DFT results

As measured, BaSiO3 (P212121) has a density of 4.44 g/cm³. BaSiO3 in #36 was studied in r2SCAN, where its density equals 4.39 g/cm³, its energy above competing phases equals 23 meV/atom and its cohesive energy equals 6.27 eV/atom.
Within r2SCAN, Cu2OF3 in #2 is found to have a density of 5.05 g/cm³, an energy above competing phases of 109 meV/atom and a cohesive energy of 3.61 eV/atom.